Calculated properties

1. amorphous SiO₂ film surface with an areal OH density of 4.1/nm², dicobalt hexacarbonyl tert-butylacetylene adsorbed, 1.45 nm² cell: r2SCAN+rVV10 (remark: one patch of a glass that a learned potential made; the slab has a lower form) change in the cell's dipole moment on adsorption (positive if its positive end points outward) -0.13 e Å, zero-point correction to the adsorption energy 0.03 eV, harmonic entropy of adsorption (250 °C, 1 bar) -223 J/(mol K)
2. Ru(0001) (clean surface), acetone adsorbed, 1.01 nm² cell: r2SCAN+rVV10 change in the cell's dipole moment on adsorption (positive if its positive end points outward) 0.29 e Å, change in work function on adsorption -0.53 eV, zero-point correction to the adsorption energy 0.00 eV, harmonic entropy of adsorption (250 °C, 1 bar) -199 J/(mol K)